Calculated properties

| crystal | case | theory | remark | effective correlation energy U_eff at charge state 0 [eV] |
|---|---|---|---|---|
| O vacancy in the vicinity of the a-Al<sub>2</sub>O<sub>3</sub>/a-ZrO<sub>2</sub> interface | 2.0 Å into the amorphous ZrO2 from interface 1, at a site bonded to 3 Zr | r²SCAN | one site in one model; a nearby site is lower; a lower state of another sort isn't counted; not converged with the cell's size; the same calculation in HSE06 missed its lab check | 0.18 |